Calculated properties

We ran r2SCAN on a neutral As vacancy in Hf6PdAs2 [P31m] (27-atom cell) and found that its density of states within about 0.4 eV of the Fermi energy is 0.716 states/eV per atom.
When V$_2$Se$_3$SH$_2$ [Pm, monoclinic] is calculated with HSE06+BSE, the median energy of optical transitions is 3.469 eV.
When the XA-type Fe$_2$CoSi(110) surface (5.9-Å-thick slab) is calculated with PBEsol, the γ$_{surf}$ is 2.58 J m⁻².
When the CaMgPt$_2$Al$_2$(10$\bar{1}$0) surface [P$\bar{3}$m1, trigonal] (3.8-Å-thick slab) is calculated with r2SCAN, the density of states within about 0.2 eV of the Fermi energy is 0.500 states/eV per atom.
When a neutral vacant P site (VP) (site 1 of 5) in In$_7$P$_5$As$_2$ [P1, triclinic] (calculated in a cell of 28 atoms) is calculated with HSE06, the calculated width of the largest electronic gap close to E$_F$ is 0.438 eV and the calculated E$_{gap}$ (HOMO-LUMO) is 0.000 eV.
When a neutral B interstitial (B$_{i}$) in MnPd$_{14}$Ag [P4/mmm, tetragonal] (calculated in a cell of 32 atoms) is calculated with PBEsol (remark: doubtful), the total spin magnetic moment of the cell is 10.65 μB.
We ran PBEsol on the Hg$_2$Zn$_3$Se$_5$(100) surface [Imm2, orthorhombic] (4.1-Å-thick slab) and found that its ionization potential is 5.58 eV.
When a neutral vacant Nb site (VNb) in HfNb$_2$TiO$_8$ [C2, monoclinic] (calculated in a cell of 36 atoms) is calculated with r2SCAN, the average nearest-neighbor outward relaxation at the defect site is 0.235 Å and the maximum host-atom displacement Δr$_{max}$ is 0.488 Å.